## Y2Mn2O7 (space group Fd-3m)
r²SCAN results
E_f: -2.96 eV atom⁻¹